Simulation summary

r²SCAN gives Mn₂NaTe₃ (C2/m, no. 12) a ΔE_f of -0.65 eV atom⁻¹.

r²SCAN predicts that Cu2In5O4Cl4 (Pmmn) has a ΔE_f of -1.28 eV atom⁻¹.

r²SCAN+rVV10 predicts that Sc₃La₂S₆ (C2/m, no. 12) has a ΔE_f of -2.30 eV atom⁻¹.

r²SCAN predicts that CuCsS₂ (Cmcm, no. 63) has a ΔE_f of -0.71 eV atom⁻¹.